Formula	Space group	Functional	Average distance from Ta to its 12 nearest neighbors [angstrom]
Ta2NbRu3Ni3Cu3	P-1, #2	DFT (r2SCAN)	2.657